Calculated properties

Within PBEsol, Al4 As2 Ga1 P3(11-20) surface (R3m) (film thickness 3.9 Å) is found to have a surface energy of 0.72 J/m².
The (11-20) surface of YTeCl (P63mc) (4.2 Å film) was studied in r2SCAN, where its surface energy equals 0.36 J/m².
Nb1 S2(1 0 0) surface (P4_2/mnm) (film thickness 9.0 Å) was studied in LDA (remark: doubtful: it includes the strain energy of another functional's geometry), where its surface energy equals 0.77 J/m².
t-ZrO2(1 0 0) surface (film thickness 7.1 Å) was studied in PET-OMat-S (machine-learned potential), where its surface energy equals 0.91 J/m². Measurements on ZrO2 (tetragonal, P42/nmc) find a mean surface energy of 0.9 J/m² (nanostructure, surface enthalpy, nanocrystalline samples, area from XRD crystallite size, oxide melt solution calorimetry).
rock salt PbS(1 1 0) surface (film thickness 6.3 Å) was studied in PBE (remark: doubtful: it includes the strain energy of another functional's geometry), where its surface energy equals 0.55 J/m².
Within MACE-MPA-0 (machine-learned potential), Au1 Sn1 Y1(10-10) surface (P6_3mc) (film thickness 12.2 Å) is found to have a surface energy of 1.08 J/m².
FeSi-type RuGe(0 0 1) surface (film thickness 9.7 Å) was studied in MACE-MPA-0 (machine-learned potential), where its surface energy equals 1.63 J/m².
Within MACE-MPA-0 (machine-learned potential), monoclinic ZnWO4(0 0 1) surface (film thickness 10.0 Å) is found to have a surface energy of 0.92 J/m².
Within PET-MAD-S 1.6+D3(BJ) (machine-learned potential), CuPt-ordered In2PAs(11-20) surface (film thickness 6.3 Å) is found to have a surface energy of 0.82 J/m².
The (11-20) surface of δ-WN (P-6m2) (8.5 Å film) was studied in PBE (remark: doubtful: it includes the strain energy of another functional's geometry), where its surface energy equals 1.71 J/m².
Ag1 Cu1 La2 Si2(11-20) surface (P-6m2) (film thickness 8.5 Å) was studied in MACE-MPA-0 (machine-learned potential), where its surface energy equals 1.03 J/m².
Within PET-OMat-S (machine-learned potential), Bi3 K5 Sr2(1 0 0) surface (I4/mmm) (film thickness 5.7 Å) is found to have a surface energy of 0.22 J/m².